Simulation summary

| Compound | Symmetry | measured | Method | Remark | Result |
|---|---|---|---|---|---|
| BC4SSi4 | P3m1, No. 156 | - | HSE06 | - | calculated minimum direct band gap 4.25 eV |
| OPYZn | R-3m, No. 166 | - | HSE06 | - | calculated minimum direct band gap 2.11 eV |
| CdHg2Se3 | Imm2, No. 44 | - | HSE06 | - | calculated minimum direct band gap 0.36 eV |
| B2BaF8 | C2/m, No. 12 | - | HSE06 | - | calculated minimum direct band gap 10.65 eV |
| Tl2OF2 | Pnma | - | HSE06 | - | calculated minimum direct band gap 2.42 eV |
| glaserite-type K3O8ScV2 | - | - | PBEsol | - | calculated minimum direct band gap 3.22 eV |
| KNaCu2O4 | P21/m | - | HSE06 | - | calculated minimum direct band gap 3.08 eV |
| Na2S2Zn | Ibam, No. 72 | - | HSE06 | - | calculated minimum direct band gap 3.57 eV |
| S8Si3Sn | P1, No. 1 | - | HSE06 | - | calculated minimum direct band gap 3.74 eV |
| KSb2 | C2/m | - | HSEsol | - | calculated minimum direct band gap 1.03 eV; density ρ 4.54 g/cm^3; formation energy with respect to competing phases -9 meV atom⁻¹ |
| CuF6P | R-3, No. 148 | - | HSE06 | - | calculated minimum direct band gap 3.82 eV |
| orthorhombic perovskite NiO3Sm | - | - | r2SCAN+U | 4f levels left out | calculated minimum direct band gap 0.45 eV |
| CuK2O2 | Ibam, No. 72 | - | r2SCAN | - | calculated minimum direct band gap 1.10 eV |
| Cs2H4Mg | Pnma, No. 62 | - | HSE06 | - | calculated minimum direct band gap 4.88 eV |
| BaO6Pa2 | Fm-3m, No. 225 | - | HSE06 | - | calculated minimum direct band gap 4.91 eV |
| RbS5ScZn3 | R3m, No. 160 | - | HSEsol | - | calculated minimum direct band gap 3.36 eV; density ρ 3.84 g/cm^3; formation energy with respect to competing phases 16 meV atom⁻¹ |
| Be2O3Rb2 | Cmce, No. 64 | - | r2SCAN+rVV10 | - | calculated minimum direct band gap 3.70 eV |
| Ga-jadeite (GaNaO6Si2) | - | - | HSE06 | - | calculated minimum direct band gap 6.56 eV |
| Lu2MgO4 | Pbam, No. 55 | - | HSE06 | - | calculated minimum direct band gap 4.47 eV; density ρ 8.86 g/cm^3 |
| rock-salt RbCl | Fm-3m | band gap 8.3 eV | HSE06 | - | calculated minimum direct band gap 6.35 eV |
| HfMoO7Te | P21/m, No. 11 | - | HSE06 | - | calculated minimum direct band gap 5.24 eV |
| Na2Se2Sn | P-3m1, No. 164 | - | HSE06 | - | calculated minimum direct band gap 1.85 eV |
| C2I2O2Os | C2/c, No. 15 | - | r2SCAN+D3 | - | calculated minimum direct band gap 2.72 eV |
| TlBiF6 | R-3m | - | HSE06 | - | calculated minimum direct band gap 4.22 eV; density ρ 5.75 g/cm^3; formation energy with respect to competing phases 186 meV atom⁻¹ |